Calculated properties

| Compound | Symmetry | System | Functional | Remark | Maximum zone-center phonon frequency (no LO-TO splitting) [1/cm] |
|---|---|---|---|---|---|
| Y2Ga2AlN5 | R3m | - | PET-OMat-S (machine-learned potential) | without LO-TO splitting | 714 |
| Ti4Fe | I4/m | +1.6% biaxial strain in the (001) plane | r²SCAN | without LO-TO splitting | 274 |
| GaScCO | R-3m, No. 166 | - | PBEsol | without LO-TO splitting | 645 |
| InPtTiLi | F-43m, No. 216 | - | PBEsol | without LO-TO splitting | 394 |